DFT results

With r²SCAN, we obtain for TiPd2 (space group I4mm) an a-axis lattice constant of 9.744 Å and a length of lattice vector c of 8.661 Å.